Ru(CH2)* → Ru* + CH2* on the Ru(0001) surface by optB88-vdW//rev-vdW-DF2 (remark: the same calculation in rev-vdW-DF2 missed its lab check) => barrier height from the adsorbed reactant to the transition state 0.25 eV